Computed values

Calculations on tetragonal AgSbF4 (space group I41md, no. 109) with r2SCAN yield an average electron effective mass of 1.50 m₀. With r2SCAN+rVV10, we obtain for monoclinic LiCrP2S7 (space group C2, no. 5) an average electron effective mass of 5.50 m₀. Calculations on tetragonal CsAgCdTe2 (space group I-4m2, no. 119) with r2SCAN+rVV10 yield an average electron effective mass of 0.21 m₀. With r2SCAN, we obtain for SrAg5F8 (space group I-4m2) an average electron effective mass of 3.80 m₀.